Computed values

r²SCAN predicts that a Ge substitutional on Sn in Ca₂SnO₄ (calcium orthostannate) (Pbam, no. 55) (1 in 8) has a lattice constant a of 5.735 Å, a lattice constant b of 9.667 Å, a lattice constant c of 3.248 Å, a mean distance from the doped site to its 6 nearest neighbours of 1.970 Å and a change in volume per atom of -1.203 %.

r²SCAN predicts that an Ir substitutional on Al (11-fold site) in Al3 Cu2 (P3̄m1, no. 164) (1 in 18) has a lattice constant a of 4.116 Å, a lattice constant c of 4.947 Å, a mean distance from the doped site to its 11 nearest neighbours of 2.647 Å and a change in volume per atom of -0.232 %.

r²SCAN predicts that Ga3 Pt3 Sc1 (R3̄, no. 148) has a lattice constant a of 6.753 Å, a lattice constant c of 17.60 Å, a density of 12.04 g/cm³, a mean distance to the nearest neighbour of 2.561 Å and a shortest distance between two atoms of 2.528 Å.

r²SCAN gives an Al substitutional on Ga in Cd1 Ga1 Ni4 Ti2 (P4/mmm, no. 123) (1 in 4) a lattice constant a of 4.210 Å, a lattice constant c of 5.972 Å, a mean distance from the doped site to its 8 nearest neighbours of 2.519 Å and a change in volume per atom of -0.027 %.